Calculations on an isolated sheet of In₄Ga₂Se₅S (isotropic in-plane strain of +1.5%) with PBE+D3 (remark: doubtful) yield a VBM depth below vacuum of 5.71 eV. Calculations on cubic silicon nitride (under an applied pressure of 16 GPa) with PBE+D4 yield an electron band mass of 0.39 m₀. In experiments on Si3N4 (amorphous), the electron mass is 0.5 m_e (film, approximate value). Calculations on CeMgBiSb (P4/nmm) with PET-OMat-S (machine-learned potential) yield an average volume per atom of 28.3 Å³ per atom. Calculations on tetragonal SrLaCuO₄ (I4mm) (+3% biaxial strain parallel to (001), zero out-of-plane strain) with r2SCAN yield a mean density of states in a window of roughly ±0.2 eV centred on E_F of 0.247 states/eV per atom and an average in-plane normal stress (+ tensile, − compressive) of 8.046 GPa. With PET-MAD-S 1.6 (machine-learned potential), we obtain for Zr3SiO8 (P4/mmm) (at 4.5 GPa) an average volume per atom of 10.1 Å³ per atom. Calculations on cubic Ca₂OsH₆ (Fm3̄m) (-1% (110) biaxial strain) with MACE-MPA-0 (machine-learned potential) (remark: without LO-TO splitting) yield a highest optical phonon frequency at Γ of 1918 1/cm. With r2SCAN, we obtain for monoclinic ZnI₂O₆ (P2₁) (+1.5% (001) biaxial strain) an E_strained − E_unstrained of 0.898 meV atom⁻¹ and an average in-plane normal stress (+ tensile, − compressive) of 0.919 GPa. With PBE, we obtain for cubic CuAlCr₄S₈ (F4̄3m) (-1% (111) biaxial strain) a total magnetic moment per atom of 0.86 μB per atom. Calculations on orthorhombic Cr₃GaB₄ (Pmmm) (+1.2% (001) biaxial strain) with PBEsol (remark: doubtful) yield a shortest Ga nearest-neighbour distance of 2.232 angstrom and a longest Ga–X distance (X = first-shell neighbor) of 2.232 angstrom. Calculations on monoclinic zirconium silicate (ZrSiO₄) (Cm) with r2SCAN yield a ρ of 2.172 g/cm³, an average nearest-neighbor distance of 1.676 angstrom, a unit-cell edge length a of 10.10 angstrom, a cell parameter along the b axis of 5.831 angstrom, a c-axis length of 5.831 angstrom and a ∠(a, c) of the conventional cell of 125.3 degrees. Experimentally, ZrSiO4 (phase not stated) has a density of 4.56 g/cm³ (tetragonal). With SevenNet-0 (machine-learned potential), we obtain for orthorhombic Au₂SiPSb (Amm2) an average volume per atom of 23.0 Å³ per atom. With PBE+U, we obtain for monoclinic Cs₂MnVF₈ (P2/c) a largest on-site spin moment of 3.860 μ_B.